1. Ru₃Sc₅ (P6₃/mcm): r2SCAN meta-GGA imaginary part of the interband dielectric function at 3 eV 23, imaginary part of the interband dielectric function at 5 eV 7.3
2. LaIrPdGa2 (P4/nmm): r2SCAN meta-GGA imaginary part of the interband dielectric function at 3 eV 12, imaginary part of the interband dielectric function at 5 eV 6.7
3. Fe3Co2 (I4/mmm): r2SCAN meta-GGA imaginary part of the interband dielectric function at 0.5 eV 16, imaginary part of the interband dielectric function at 0.75 eV 13, imaginary part of the interband dielectric function at 1 eV 17, imaginary part of the interband dielectric function at 1.25 eV 21, imaginary part of the interband dielectric function at 1.5 eV 20, imaginary part of the interband dielectric function at 2 eV 16
4. Zn₃Au₄Hf (P4/mmm): r2SCAN meta-GGA imaginary part of the interband dielectric function at 3 eV 13, imaginary part of the interband dielectric function at 5 eV 6.7